Simulation summary

Compound & Case & Functional & Remark & r(Zn_attacked–O_leaving) [Å] & Zn–H distance (attacked atom to the molecule's attacking atom) [Å] & H(attacking)–H(transferred) distance [Å] & Internuclear distance r from the migrating H to the leaving-group O [Å] \\
\hline
amorphous ZnSnO3 network & reaction Zn-O + H2 → Zn-H + H-O of one molecule with one Zn-O bond, reacting bond 1.88 Å, picked for a low product, attacked Zn CN(O) = 4, leaving O CN(Zn) = 3, angles to the bond 97°/101°, in the product & r²SCAN+rVV10 & a learned potential made the glass; other bonds change too; reducing the cations instead may be far more favourable; the molecule falls apart with no barrier & 3.32 & 1.60 & 1.43 & 0.98 \\